1. O vacancy with added F near the interface of SiO2 on the (001) surface of Si (model 3), 0.3 Å deep in Si, measured from interface 1: TASK (remark: one site in one model; a metastable level in HSE06; the same calculation in HSE06 missed its lab check) transition level above valence band of Si (+1/0) 0.68 eV, transition level above valence band of Si (0/-1) 0.71 eV
2. interstitial hydrogen near the interfaces of a HfO2/SiO2 bilayer dielectric on Si(001), in amorphous SiO2, 1.4 Å from interface 1 (SiO2 on the top Si(001) surface), bonded to 2 Si for q = +1 and 1 Si for q = -1: HISS (remark: one site in one model; its rebonding leaves an atom further out short of a bond; its depth differs with its charge; the same calculation in HSE06 missed its lab check) transition level above valence band of Si (+1/0) 0.75 eV
3. Si vacancy defect near the (001) Si/HfO2 interface, 4.6 Å into the Si from interface 2, the lower (001) face of Si against HfO2, at a site bonded to 4 Si: TASK (remark: one site in one model; one charge is only metastable; the same calculation in HSE06 missed its lab check) transition level above valence band of Si (+2/+1) -0.36 eV, transition level above valence band of Si (+2/0) -0.48 eV, transition level above valence band of Si (+1/0) -0.59 eV
4. Si vacancy near the interface of a ZrO2/SiO2 stack on Si(001), Si side of interface 1 (upper Si(001) face adjoining SiO2), depth 7.2 Å, site with 4 Si neighbors: HSE (remark: one site in one model; a nearby site is lower; a lower state of another sort isn't counted; the defect moves or rebonds away from this site; this method missed its lab check) transition level above valence band of Si (0/-1) 0.52 eV, transition level below conduction band of Si (0/-1) 0.61 eV, transition level above valence band of amorphous SiO2 (0/-1) 4.50 eV, transition level below conduction band of amorphous SiO2 (0/-1) 2.98 eV, transition level above valence band of amorphous ZrO2 (0/-1) 3.62 eV, transition level below conduction band of amorphous ZrO2 (0/-1) 1.44 eV
5. a Si vacancy near the interface of Al2O3 on Si(001), 3.0 Å into the Si from interface 2, the lower (001) face of Si against Al2O3, at a site bonded to 4 Si: HISS (remark: one site in one model; a broken-symmetry spin state; the same calculation in HSE06 missed its lab check) transition level above valence band of Si (0/-1) 0.99 eV
6. a Si vacancy with added H near the interface of Si2N2O on Si(001), 3.5 Å into the Si from interface 1: r²SCAN (remark: one site in one model; a broken-symmetry spin state; the same calculation in HSE06 missed its lab check) transition level above valence band of Si (0/-1) 0.57 eV
7. interstitial H near the interface of Si3N4 on Si(111), 0.6 Å into the amorphous Si3N4 from interface 1, bonded to 1 N at charge +1, bonded to 1 Si at charge -1: r²SCAN (remark: one site in one model; one charge is only metastable; the same calculation in HSE06 missed its lab check) transition level above valence band of Si (+1/-1) 0.78 eV
8. O vacancy decorated with 2 H atoms in the interfacial region of Si4O5N2 on Si(001), in the amorphous Si4O5N2, 4.7 Å away from interface 1: HISS (remark: one site in one model; a metastable level in HSE06; the passivant doesn't stay bonded at the defect; the same calculation in HSE06 missed its lab check) transition level above valence band of Si (+2/+1) 0.25 eV